{"compound": "GeSi3Sn2", "space_group": "P3m1", "method": "DFT (PBE)", "unit-cell edge length a [Å]": 4.189, "cell parameter along the c axis [Å]": 10.23, "ρ [g/cm3]": 4.213, "average nearest-neighbor distance [Å]": 2.461}
{"compound": "C2Ge2Si3Sn", "space_group": "Amm2", "system": "at 3 GPa", "method": "DFT (PBEsol)", "unit-cell edge length a [Å]": 3.768, "b lattice parameter [Å]": 6.311, "cell parameter along the c axis [Å]": 10.67, "ρ [g/cm3]": 4.874, "average nearest-neighbor distance [Å]": 2.052, "shortest Si–neighbor distance in the first coordination shell [Å]": 1.873}